{"compound": "CoNi3Cu2Al6", "space_group": "Amm2", "system": "neutral Cu-on-Ni antisite (site 1 of 3), 24-atom cell, from the pure elements", "method": "HSE06", "remark": "doubtful: it includes the strain energy of another functional's geometry", "formation energy [eV]": 0.14}
{"compound": "CsAuSe3(110) surface", "space_group": "No. 15", "system": "11.0 Å film", "method": "HSE06", "mean distance to the nearest neighbour [Å]": 2.639, "distance between the film's outermost nuclei [Å]": 10.54, "shortest distance between two atoms [Å]": 2.350}
{"compound": "WAlO4", "space_group": "No. 12", "system": "substitutional vanadium on the W site, 1 in 6", "method": "AK13", "net spin moment of the cell [μB]": 1, "largest spin moment on one atom [μB]": 1.057}
{"compound": "Pd6SnTe2(100) surface", "space_group": "No. 107", "system": "6.0 Å film", "method": "HSE06", "theoretical band gap [eV]": 0.00}
{"compound": "HfZrPtSe6", "space_group": "No. 156", "system": "Sb(Se) (site 6 of 6), 1 in 24", "method": "PET-MAD-S 1.6 (machine-learned potential)", "remark": "doubtful: it includes the strain energy of another functional's geometry", "substitution energy [eV]": 0.45}
{"compound": "FePO4", "space_group": "P-1", "system": "neutral Li interstitial, 36-atom cell", "method": "HSE12", "theoretical widest gap near the Fermi level [eV]": 1.733, "theoretical gap between filled and empty levels [eV]": 0.847, "net spin moment of the cell [μB]": 1, "largest spin moment on one atom [μB]": 4.182}
{"compound": "Sr4Zn", "space_group": "No. 139", "system": "Cu(Zn), 1 in 5", "method": "AM05", "density of states within about 0.4 eV of the Fermi level [states/eV per atom]": 0.908}
{"compound": "BaGe2", "space_group": "No. 62", "method": "DSH", "theoretical widest gap near the Fermi level [eV]": 1.092, "theoretical gap between filled and empty levels [eV]": 1.092, "expt.": "band gap 1.0 eV (orthorhombic)"}
{"compound": "Zr3Pd2In", "space_group": "No. 123", "system": "Cd(In), 1 in 4", "method": "r²SCAN", "remark": "doubtful: the k-mesh, or the interpolation on it, may be too coarse", "lattice constant a [Å]": 3.128, "lattice constant c [Å]": 11.95, "mean distance from the doped site to its 12 nearest neighbours [Å]": 3.134}
{"compound": "Zn5SSe2Te2", "space_group": "No. 119", "method": "MGGAC", "theoretical widest gap near the Fermi level [eV]": 2.370, "theoretical gap between filled and empty levels [eV]": 2.370}
{"compound": "HfZr2TiN2(010) surface", "space_group": "No. 38", "system": "15.2 Å film", "method": "PBEsol", "work function [eV]": 3.38}
{"compound": "Cu2B2S3Se", "space_group": "No. 5", "system": "Pt(Cu), 1 in 8", "method": "r2SCAN+D3(BJ)-ATM", "substitution energy [eV]": 1.61}
{"compound": "Fe5Ga(100) surface", "space_group": "No. 12", "system": "10.4 Å film", "method": "PBEsol", "density of states within about 0.2 eV of the Fermi level [states/eV per atom]": 0.877, "spin polarisation near the Fermi level [%]": -23.13, "largest spin moment on one atom [μB]": 2.623}
{"compound": "LaScPt2Ge2", "space_group": "P-3m1", "method": "PET-OMAD-S (machine-learned potential)", "elastic constant C44 [GPa]": 39.97, "Poisson's ratio (Hill average)": 0.318, "longitudinal speed of sound in a polycrystal [km/s]": 4.208, "transverse speed of sound in a polycrystal [km/s]": 2.173, "elastic Debye temperature [K]": 269.7}
{"compound": "B3 AlSb", "system": "Ni(Al), 1 in 27", "method": "LDA", "remark": "doubtful: the moment doesn't fit the electron count, so bands are partly filled on this k-mesh", "theoretical widest gap near the Fermi level [eV]": 0.721, "theoretical gap between filled and empty levels [eV]": 0.000, "expt.": "undoped AlSb (zincblende, F-43m): band gap 1.65 eV"}
{"compound": "GdNiO3", "space_group": "R-3c", "system": "N substituting for O, 8.33% N", "method": "HSE06", "spin polarisation near the Fermi level [%]": 99.99, "net spin moment of the cell [μB]": 31, "largest spin moment on one atom [μB]": 6.940}
{"compound": "Cs2SiH2F4(010) surface", "space_group": "No. 12", "system": "8.8 Å film", "method": "PBEsol", "ionization energy [eV]": 5.67}
{"compound": "Mg3BeTe4", "space_group": "No. 215", "method": "PBEsol", "hole mass (harmonic mean over directions) [m_e]": 0.419, "highest zone-centre vibration of the computed cell [cm⁻¹]": 410.9, "energy of mixing from BeTe and MgTe in the F-43m structure [meV/atom]": 37.47}
{"compound": "V2Ru2Ga", "space_group": "No. 63", "method": "MS-PBEl", "density of states within about 0.2 eV of the Fermi level [states/eV per atom]": 0.447}
{"compound": "CuP2", "space_group": "P21/c", "system": "(001) surface, 10.3 Å film", "method": "PBEsol", "work function [eV]": 5.27}
{"compound": "LaLuO3", "space_group": "No. 194", "system": "V(Lu) (q = 0), 30-atom cell", "method": "r²SCAN", "net spin moment of the cell [μB]": 3, "largest spin moment on one atom [μB]": 0.625}
{"compound": "La5As4S", "space_group": "I4/mmm", "system": "(110) surface, 6.1 Å film", "method": "PBEsol", "work function [eV]": 2.88}
{"compound": "SrIn8", "space_group": "I4/mmm", "method": "r²SCAN", "lattice constant a [Å]": 9.901, "lattice constant c [Å]": 5.057, "density [g/cm³]": 6.741, "mean distance to the nearest neighbour [Å]": 3.149, "shortest distance between two atoms [Å]": 3.039}
{"compound": "Ba2Ag", "space_group": "P-3m1", "system": "(10-10) surface, 8.2 Å film", "method": "HSE06", "work function [eV]": 2.29}
{"compound": "MnFe5Ni4", "space_group": "No. 47", "method": "PBEsol", "remark": "doubtful", "volume [Å³ per atom]": 10.7}
{"compound": "InCr3VTe8", "space_group": "No. 160", "system": "Vac(Te) (q = 0) (next to 3 Cr and 1 In), 26-atom cell", "method": "PBEsol", "density of states within about 0.4 eV of the Fermi level [states/eV per atom]": 0.443, "spin polarisation near the Fermi level [%]": 69.33, "net spin moment of the cell [μB]": 19.92, "largest spin moment on one atom [μB]": 3.092}
{"compound": "CuIrS2", "system": "(11-20) film, about 14 Å thick (on the ordered crystal's own axes)", "method": "PBEsol", "ionization energy [eV]": 5.20}
{"compound": "ZrPdSn(10-10) surface", "space_group": "No. 194", "system": "12.1 Å film", "method": "HSE06", "remark": "doubtful: it includes the strain energy of another functional's geometry", "surface energy [J/m²]": 1.57}
{"compound": "InGa3P2As2", "space_group": "No. 25", "system": "V(P) (q = 0) (next to 2 Ga and 2 In), 32-atom cell", "method": "AM05", "remark": "doubtful", "net spin moment of the cell [μB]": 0.485, "largest spin moment on one atom [μB]": 0.091}
{"compound": "WMoSi4C6", "space_group": "No. 156", "system": "V(C) (q = 0) (site 5 of 6), 48-atom cell", "method": "r2SCAN+SOC", "density of states within about 0.4 eV of the Fermi level [states/eV per atom]": 0.310}
{"compound": "PbSn5Te6(010) surface", "space_group": "No. 12", "system": "20.1 Å film", "method": "LDA", "ionization energy [eV]": 4.65}
{"compound": "SrSnO3", "space_group": "No. 74", "system": "Ca(Sr), 1 in 6", "method": "LDA", "substitution energy [eV]": 0.10}